Formula, Case, Theory, Remark, Stable charge with the Fermi level at the VBM of amorphous InGa3Zn2O8 [e], Stable charge with the Fermi level at the CBM of amorphous InGa3Zn2O8 [e]
interstitial F atom in the vicinity of the a-HfO₂/a-InGa₃Zn₂O₈ interface, "5.4 Å inside a-InGa₃Zn₂O₈ from interface 1, coordinated by 1 Ga (q = +1) or 2 Zn (q = -1)", HISS, one site in one model; shallow levels aren't counted; includes a wider rearrangement of the stack; the defect moves or rebonds away from this site, 1, -1